{"formula": "(101)-oriented Fe8Si surface", "sg": "I4/mmm, no. 139", "case": "12.5 Å thick layer", "xc": "DFT (PBEsol)", "work function [eV]": 4.33}
{"formula": "(001)-oriented Nb2VAu2 surface", "sg": "I4/mmm, no. 139", "case": "7.6 Å thick layer", "xc": "r2SCAN meta-GGA", "work function [eV]": 4.77}
{"formula": "(100)-oriented WFe2Ni surface", "sg": "I-4m2, no. 119", "case": "5.4 Å thick layer", "xc": "r2SCAN meta-GGA", "work function [eV]": 4.63}
{"formula": "Ni2SeTe2", "sg": "P-1", "case": "(100) surface, 10.9 Å film", "xc": "BLYP", "work function [eV]": 4.52}
{"formula": "WGe2 (tungsten digermanide)", "sg": "I4/mmm, no. 139", "case": "(101) surface plane, 15.3 Å thick layer", "xc": "HSE06 hybrid DFT", "work function [eV]": 4.93}
{"formula": "(111)-oriented α′-Ag3In surface", "sg": "Pm-3m, no. 221", "case": "9.6 Å thick layer", "xc": "sX-LDA", "work function [eV]": 4.46}
{"formula": "(100)-oriented MgAg2Cu surface", "sg": "I4/mmm, no. 139", "case": "4.0 Å thick layer", "xc": "r²SCAN+D3(BJ)", "remark": "doubtful", "work function [eV]": 3.92}
{"formula": "Ca3La4", "case": "(101)-cut slab, ~11 Å thick ({771} of the parent cubic lattice), outermost Ca replaced by Ba", "xc": "BLYP", "work function [eV]": 1.15}
{"formula": "(10-10)-oriented FeCo3Pd2 surface", "sg": "P-3m1, no. 164", "case": "4.5 Å thick layer", "xc": "DFT (PBEsol)", "work function [eV]": 4.84}
{"formula": "V7Pt", "sg": "I4/mmm", "case": "(100) surface, 6.3 Å film", "xc": "TASK", "work function [eV]": 4.40}
{"formula": "(010)-oriented Au8CuGe2 surface", "sg": "C2/m, no. 12", "case": "10.6 Å thick layer", "xc": "DFT (PBEsol)", "work function [eV]": 5.00}
{"formula": "Hf3Pd2In3", "sg": "P-62m", "case": "(10-10) surface, 12.9 Å film", "xc": "TASK", "work function [eV]": 3.79}
{"formula": "Ni5Al", "sg": "Pmmn", "case": "(010) surface, 11.1 Å film", "xc": "r2SCAN meta-GGA", "work function [eV]": 4.40}
{"formula": "LaAu2ZnAl", "case": "(100) film, about 8 Å thick, with Si for the outermost Al", "xc": "HSE06 hybrid DFT", "work function [eV]": 3.62}
{"formula": "(001)-oriented ZrPtGa2 surface", "sg": "Pnma, no. 62", "case": "4.9 Å thick layer", "xc": "r2SCAN meta-GGA", "work function [eV]": 4.46}
{"formula": "(11-20)-oriented Ti4GaC2As surface", "sg": "P-6m2, no. 187", "case": "6.2 Å thick layer", "xc": "HSE06 hybrid DFT", "work function [eV]": 3.52}
{"formula": "Zr3FeN", "sg": "Cmcm", "case": "(110) surface, 6.2 Å film", "xc": "DFT (PBEsol)", "work function [eV]": 3.05}
{"formula": "NbS2 (niobium disulphide)", "sg": "R3m, no. 160", "case": "two-dimensional (2D) nanosheet, layer count 4", "xc": "HSE06+D3(BJ)", "work function [eV]": 5.41}
{"formula": "(110)-oriented Rh2CoSe6 surface", "sg": "C2/m, no. 12", "case": "7.2 Å thick layer", "xc": "r2SCAN meta-GGA", "work function [eV]": 5.44}
{"formula": "ZrTa3Al2C2", "sg": "P3m1", "case": "(11-20) surface, 7.8 Å film", "xc": "vdW-DF3-opt2", "work function [eV]": 3.81}
{"formula": "(110)-oriented MgIr4 surface", "sg": "I4/m, no. 87", "case": "17.2 Å thick layer", "xc": "r2SCAN meta-GGA", "work function [eV]": 5.14}
{"formula": "Pd2AgCu3", "sg": "P4/mmm", "case": "(101) surface, 8.5 Å film", "xc": "r2SCAN meta-GGA", "work function [eV]": 4.45}
{"formula": "(110)-oriented Ta3Mo2Fe surface", "sg": "P4/mmm, no. 123", "case": "6.7 Å thick layer", "xc": "HSE06 hybrid DFT", "remark": "doubtful", "work function [eV]": 4.78}
{"formula": "Fr2BiF6", "case": "(10-11)-cut slab, ≈8-Å-thick layer, indices in the ordered crystal's lattice basis", "xc": "HSE06 hybrid DFT", "work function [eV]": 6.46}
{"formula": "(11-20)-oriented VWTaC3 surface", "sg": "P3m1, no. 156", "case": "6.1 Å thick layer", "xc": "rev-vdW-DF2", "work function [eV]": 4.70}
{"formula": "Ti8AlSb2", "sg": "C2/m", "case": "(110) surface, 11.8 Å film", "xc": "r2SCAN meta-GGA", "work function [eV]": 3.67}
{"formula": "(010)-oriented RuBiSb surface", "sg": "P21/c, no. 14", "case": "10.2 Å thick layer", "xc": "r2SCAN meta-GGA", "work function [eV]": 4.56}
{"formula": "(110)-oriented Sc4ZrRh surface", "sg": "C2/m, no. 12", "case": "6.3 Å thick layer", "xc": "DFT (PBEsol)", "work function [eV]": 3.05}
{"formula": "(110)-oriented BaCu4P2 surface", "sg": "C2/m, no. 12", "case": "7.6 Å thick layer", "xc": "DFT-LDA", "remark": "doubtful: this method may have relaxed the cell to another structure than the given one", "work function [eV]": 4.06}
{"formula": "(10-10)-oriented Sc3RuPt2 surface", "sg": "P-3m1, no. 164", "case": "7.9 Å thick layer", "xc": "r²SCAN+SOC", "work function [eV]": 3.57}
{"formula": "(100)-oriented W2IrRh surface", "sg": "I4/mmm, no. 139", "case": "7.7 Å thick layer", "xc": "r²SCAN+D3(BJ)", "work function [eV]": 4.77}
{"formula": "(100)-oriented ZrGa2Al surface", "sg": "I-4m2, no. 119", "case": "7.7 Å thick layer", "xc": "DFT (PBEsol)", "work function [eV]": 4.33}